Task: estimate the transition-state theory on rev-vdW-DF2//r²SCAN+rVV10 result for the reaction [C2H3O2]* + Ru(cymene)(chd) → [C2H3O2]Ru(cymene)* + chd (Ru(cymene)(chd) = (1,3-cyclohexadiene)(p-cymene)ruthenium) at a full inhibitor layer of acetic acid (bound by AcOH + OH* → C2H3O2* + H2O; 3.4 per nm²) on a-SiO<sub>2</sub> with an OH site density of 4.1 sites/nm² (1.45 nm² cell, gas at 10 Pa) (remark: not checked against measurements; from a constrained structure, not a true saddle; one patch of a glass that a learned potential made; the products lie above the transition state; the slab has a lower form; with estimated vibrations).
Answer: log10 of the net rate per site in s⁻¹ at 150 °C, ignoring competing reactions -31.6, log10 of the net rate per site in s⁻¹ at 250 °C, ignoring competing reactions -25.6 and log10 of the net rate per site in s⁻¹ at 350 °C, ignoring competing reactions -21.6

Q: What does HISS give for a Nb-on-Ga substitution in GaN (gallium nitride) (net spin 1 μB at charge +1 and 2 μB at charge 0) (remark: such values missed their lab check)?
A: The emission bandwidth at 0 K for hole capture by a center of charge 0 is 0.49 eV.

Task: estimate the ωB97M-V//r²SCAN+rVV10 result for the reaction O-H* + SiMe3(NMe2) → O-SiMe3* + HNMe2 (SiMe3(NMe2) = (dimethylamino)trimethylsilane) on Si(100)-(2×1), with one OH and one H on each dimer, and every OH on the same side of the row (1.18 nm² cell) (remark: r2SCAN+rVV10 missed its lab check on barriers).
Answer: ΔE‡ (from the adsorbed state) 0.49 eV and transition-state energy relative to the separated reactants -0.29 eV

Task: estimate the LAK + Boltzmann transport with a constant relaxation time result for Zr5AlPb3 [P63/mcm] (r2SCAN structure) (remark: the same calculation in r2SCAN missed its lab check on Hall coefficients for a constant mean free path; the mean Hall coefficient's sign depends on the scattering that is assumed; so anisotropic that a polycrystal's value can lie far from the mean).
Answer: initial slope dρ_H/dB of the ordinary Hall resistivity for B ∥ a at 295 K (negative if electron-like) -1.31 ×10⁻¹⁰ m³/C, ordinary weak-field Hall coefficient at 295 K with the field along the c axis (negative for electron-like carriers) 2.18 ×10⁻¹⁰ m³/C and directionally averaged low-field Hall coefficient R<sub>0</sub> at T = 295 K -0.145 ×10⁻¹⁰ m³/C

Task: estimate the LC-ωPBE-D3(BJ)/SMD//B3LYP-D4 result for the conversion of HF and Si(OH)<sub>2</sub>(NH<sub>2</sub>)(OSiH<sub>3</sub>) to SiF(OH)<sub>2</sub>(NH<sub>2</sub>) and SiH<sub>3</sub>(OH) in an aqueous medium (undissociated molecules at 1 mol/L in pure water, no explicit solvent) (remark: checked against only a few measurements; the continuum hydrates HF too weakly).
Answer: change in Gibbs energy on reaction at 25 °C -30.6 kJ mol⁻¹

Task: estimate the r²SCAN-D4//ωB97X-D3(BJ) result for the PCl(SH) + Cl channel of gas-phase PCl<sub>2</sub>(SH) dissociation (remark: not checked against measurements).
Answer: ΔE<sub>diss</sub>(0 K) 3.20 eV

Task: estimate the RPBE result for interfacial Cl in the Ir(111)/Ta-TaN(0001) coincidence interface (Ta-terminated TaN, WC structure type) (one solute atom per 1.02 nm², matched at 16:13 surface cells, rotated by 13.9°, TaN strained by 2.7% and 2.7%) (remark: the same calculation in r2SCAN missed its lab check; an idealized interface, with no sites tried inside the TaN; the conductor would break within itself first).
Answer: change in Griffith work of interfacial separation per solute atom (Rice-Wang, negative if embrittling), solute on the TaN fracture surface -6.82 eV

Q: What does PBEsol give for Sr/Ti co-substituted wurtzite GaN with cation-site fractions of 12.5% Sr and 12.5% Ti (stress-free, one quasi-random Ga36Sr6Ti6N48 cell) (remark: the same calculation in r2SCAN+rVV10 missed its lab check)?
A: The high-frequency dielectric constant perpendicular to the c axis is 6.72 and the out-of-plane optical dielectric constant (parallel to c) is 6.92.

Q: What does vdW-DF2 give for GaEt3 adsorbed on bare cubic TaN(100), distorted (coverage 0.65 per nm², intact) (remark: the same calculation in r2SCAN+rVV10 missed its lab check; the thin slab distorts; the surface is metastable, as it has a lower form)?
A: The adsorption energy E<sub>ads</sub> (negative = exothermic) is -1.03 eV.

Task: estimate the PBEsol result for the non-close-packed step running along [11-2] on the (111) surface of NiSi<sub>2</sub> (nickel disilicide) (fluorite structure, unreconstructed, terrace ending in a whole Si-Ni-Si layer, one layer high, from the vicinal (132) surface with terraces 7.6 Å wide, third lowest-energy edge termination in PBEsol at midway chemical potentials, whose least coordinated atom is Ni with 4 neighbours, with 1 fewer Si atom per period than the crystal and its terraces would have, mean over the Ni atoms with 7 neighbours within 2.80 Å).
Answer: outward relaxation perpendicular to the vicinal surface relative to the bulk-terminated position -0.05 Å, average change from bulk in the lengths of bonds to neighboring atoms -0.8 % and ε<sub>d</sub> − E<sub>F</sub> (occupied states only) -3.21 eV

Task: estimate the ωB97M-V//ωB97X-D3(BJ) result for the gas-phase dissociation Ru(allyl)2(CO)2⁺ → Ru(allyl)2(CO)⁺ + CO (remark: not checked against measurements).
Answer: E<sub>diss</sub> at 0 K 0.75 eV

Q: What does r²SCAN on r²SCAN+rVV10 geometries give for a surface Ru atom (bonded to 9 Ru, and to O of the adsorbate; 1.2 Å below the adsorbate-free surface's top heavy atom) beside intact adsorbed acetone on Ru(0001)-p(2×2)-O (θ = 1/4, hcp sites) (coverage 0.99 per nm²)?
A: The Ru Bader charge (ground state) is 0.18 e and the q<sub>Bader</sub>(Ru) with the core hole (hole charge included) is -0.12 e.

Q: What does ωB97M-V//ωB97X-D3(BJ) give for the gas-phase DEA channel SeH(CF<sub>3</sub>) + e⁻ → SeH⁻ + CF<sub>3</sub> (remark: not checked against measurements)?
A: The minimum energy thermochemically required for the reaction at 0 K is 0.67 eV.

Task: estimate the RPBE//rev-vdW-DF2 result for Al(CH<sub>3</sub>)<sub>3</sub>* + WOCl<sub>4</sub>* → Al(CH<sub>3</sub>)<sub>3</sub>Cl* + WOCl<sub>3</sub>* on W(110) (remark: this method puts whole depositions too far uphill; a bond is so stretched that an adsorbate may be little more than its pieces).
Answer: ΔE<sub>rxn</sub> (species adsorbed separately) -1.49 eV

Task: estimate the B2GP-PLYP-D3(BJ)//ωB97X-D3(BJ) result for the vapor-phase elimination of atomic Br from RuCl2Br to give RuCl2 (remark: not checked against measurements).
Answer: ΔE<sub>diss</sub>(0 K) 2.01 eV

Task: estimate the HISS result for Sn on Al's site in wurtzite AlN [P63mc] (net spin 1 μB at charge 0 and 0 μB at charge -1) (remark: one charge is never the lowest (negative U); such values missed their lab check).
Answer: energy released on relaxing charge state 0 from the equilibrium geometry of charge state -1 to its own 1.40 eV and energy released on relaxing charge state -1 from the equilibrium geometry of charge state 0 to its own 1.58 eV